Formula & Space group & Case & Method & Remark & Result \\
\hline
Ti4CrAlN2 & P-6m2, no. 187 & neutral aluminum-site vacancy (V_Al), 32-atom cell, from the pure elements & LDA & doubtful: it includes the strain energy of another functional's geometry & formation energy 3.68 eV \\
(100)-oriented La5Ga2 surface & Ibam, no. 72 & 7.9 Å film & HSE12s & - & calculated band gap 0.00 eV \\
CuIn2Sn2 & C2/c & (110) surface, 11.2 Å film & PET-OMAD-S (machine-learned potential) & - & surface energy 0.53 J/m² \\
TiRhCuSn & F-43m, no. 216 & - & HSE & doubtful: it includes the strain energy of another functional's geometry & formation energy -0.61 eV per atom \\
Au5Cu3 & P4/mmm, no. 123 & silver replacing copper (Ag_Cu) (site 1 of 2), 8.33% Ag & GGA-PBEsol & - & density of states within about 0.4 eV of the Fermi level 0.290 states/eV per atom \\
zinc diarsenide & I4122, no. 98 & neutral arsenic on the zinc site (As_Zn), 24-atom cell, Zn-rich & GGA-PBEsol & doubtful & formation energy 1.77 eV \\
(10-11)-oriented HfPt2O6 surface & P-31m, no. 162 & 12.5 Å film & HISS & doubtful: it includes the strain energy of another functional's geometry & surface energy 1.73 J/m² \\
CaIn2Ge2 & P-3m1, no. 164 & sodium replacing calcium (Na_Ca), 1 in 6 & HSE & - & substitution energy 1.41 eV \\